Au1 Sb1 Te1 [C2/m] was studied in r²SCAN, where its volume equals 28.3 Å3/atom.
A two-dimensional (2D) nanosheet of Mo1 Pt2 Se8 V1 [P2] (1 layer thick) was studied in r²SCAN (remark: doubtful), where its ionisation energy equals 5.13 eV.
Co4 Ni1 Pt1 [P6/mmm] was studied in r²SCAN, where its enthalpy of formation equals -0.05 eV atom⁻¹.
A film with its surfaces parallel to the (110) planes of Ti1 V2 (roughly 9 Å in thickness, outermost Ti sites occupied by Zr) was studied in HSE06, where its calculated VBM–CBM gap equals 0.00 eV.
A (010) slab of Cd2 Hg1 S1 Se2 [Cmc21] (film thickness 7.4 Å) was studied in sX-LDA, where its calculated VBM–CBM gap equals 1.76 eV.
A film with its surfaces parallel to the (10-10) planes of Al1 Cu5 (thickness ≈ 8 Å, indexed as {11-20} in the underlying hexagonal cell) was studied in LDA, where its D(E) averaged from about 0.2 eV below to about 0.2 eV above E_F equals 0.333 states/eV per atom.
Within HSE06, a (100) slab of Cu1 O2 Rb1 [Cmcm] (film thickness 7.3 Å) is found to have an ionisation energy of 4.84 eV.
Within r²SCAN, a (110) slab of Al1 Fe2 Mo1 [Fm-3m] (film thickness 6.1 Å) (remark: not the ground state; doubtful) is found to have a D(E) averaged from about 0.2 eV below to about 0.2 eV above E_F of 1.041 states/eV per atom, a spin polarisation in the vicinity of the Fermi level of -23.81 % and a highest spin moment of any atom of 2.023 Bohr magnetons.
Within r²SCAN, the point defect Ru(Si) (site 3 of 3) in Fe11 Si5 [Pm-3m] (site fraction 1/10) is found to have a D(E) averaged from about 0.4 eV below to about 0.4 eV above E_F of 0.647 states/eV per atom, a spin polarisation in the vicinity of the Fermi level of -36.94 %, a net spin magnetic moment per cell of 51.18 Bohr magnetons and a highest spin moment of any atom of 2.813 Bohr magnetons.
Within DD-r2SCANH+SOC, the neutral point defect Se(i) in Pb5 S3 Se1 Te1 [Imm2] (30-site supercell) is found to have a calculated widest gap in the density of states around E_F of 0.539 eV and a calculated energy gap between occupied and unoccupied states of 0.539 eV.
Within PBEsol, Be2Mg4TeSe2S3 [Cm] is found to have an enthalpy of formation of -0.98 eV atom⁻¹.
Within GW (G₀W₀@PBEsol), Se2 Te3 Zn5 [C2] is found to have a calculated VBM–CBM gap of 2.25 eV.
I5 K2 Mn1 [I4mm] was studied in TM, where its directional harmonic mean hole mass ⟨1/m_h*⟩⁻¹ equals 1.027 m₀ and its highest spin moment of any atom equals 3.876 Bohr magnetons.
Within PBEsol, a (101) slab of Ga1 Hf4 Zn1 [P4/mcc] (film thickness 4.0 Å) is found to have a D(E) averaged from about 0.2 eV below to about 0.2 eV above E_F of 1.268 states/eV per atom.
The point defect Sn(Ga) in Ga1 In1 Te3 [P21/c] (site fraction 1/8) was studied in OFR2, where its calculated widest gap in the density of states around E_F equals 0.375 eV and its calculated energy gap between occupied and unoccupied states equals 0.000 eV.
A two-dimensional (2D) nanosheet of Bi1 Sb1 Se1 Te2 [R-3m] (1 layer thick) was studied in HISS+SOC, where its calculated VBM–CBM gap equals 0.65 eV.
A (001) slab of Ga2 Sr5 [C2/c] (film thickness 8.1 Å) was studied in HSE06 (remark: doubtful: it includes the strain energy of another functional's geometry), where its surface energy σ equals 0.55 J/m2.
Within rev-vdW-DF2, a (100) slab of Ni1 Pt1 Rh1 W1 [I-4m2] (film thickness 5.7 Å) is found to have a work function of 5.22 eV.
The neutral point defect V(Zr) (site 1 of 3) in C7 Nb1 Zr6 [R-3m] (42-atom simulation cell, with respect to the elemental phases) was studied in PBEsol (remark: doubtful: the cell's symmetry or starting geometry may have kept it from a lower structure), where its formation enthalpy equals 9.54 eV.
A neutral Ta-on-Sn antisite in Ta2V3Sn [P63/mmc] (36-atom cell, from the pure elements) was studied in r2SCAN+SOC (remark: doubtful: it includes the strain energy of another functional's geometry), where its formation enthalpy equals -0.45 eV.
A (010) slab of Li2 O3 Ta1 [C2/m] (film thickness 8.8 Å) was studied in PBEsol, where its electron affinity equals 2.86 eV.
I2 N2 S1 [P21/c] was studied in rev-vdW-DF2, where its calculated VBM–CBM gap equals 1.40 eV.
Within r2SCAN+SOC, a (001) slab of Mo8 Ta1 Ti3 [Immm] (film thickness 9.5 Å) is found to have a D(E) averaged from about 0.2 eV below to about 0.2 eV above E_F of 0.948 states/eV per atom.
The neutral point defect V(Zn) in La2 Rh3 Si4 Zn1 [P-4m2] (40-site supercell) was studied in r²SCAN, where its mean radial shift ⟨Δr⟩ of the defect's first neighbours (negative if inward) equals -0.055 Å and its maximum host-atom displacement Δr_max equals 0.114 Å.